First-principles data

ωB97X-D3(BJ) run on CpRu(CO)2Et + SiH(CH₃)₃ → CpRu(CO)2H + Si(CH₂CH₃)(CH₃)₃ exchange in the gas phase finished: Ru–H internuclear separation for the new bond in the first-listed product = 1.58 Å, first-product Mayer bond order for the newly created Ru–H bond = 0.82, Hirshfeld stockholder charge on the first product's ruthenium atom = 0.26 e, new Si–C bond length in the second product = 1.88 Å, Mayer's bond order for the new silicon-carbon bond in the second-listed product = 1.07, Hirshfeld atomic charge of Si in the second reaction product = 0.38 e